Computed values

r2SCAN+rVV10 run on hydroxylated monoclinic HfO2(-111), with 2.3 terminal OH and 2.3 bridging OH per nm², band of the bend of CH bonded to two C and Hf (mixed with the C-C stretch of CH bonded to two C and Hf; the highest in wavenumber of 6 such; 4 modes per cell) at the reacting site after the step O-H* + HfCp2Cl2 → O-Hf(C5H5)2Cl* + HCl, 1.3 nm² cell (remark: such values missed their lab check in r2SCAN+rVV10; the product may have lower forms) finished: ν̃_harm of the band's lowest-wavenumber component = 1466 cm⁻¹, upper end of the band's harmonic frequency range = 1479 cm⁻¹